Simulation summary

Formula & Symmetry & Method & Remark & Volume [Å^3/atom] \\
\hline
Y$_4$HfZrP$_6$ & Cmmm, No. 65 & PBEsol & doubtful: it relaxed to a cell whose proportions differ from the given one's by over 8% & 20 \\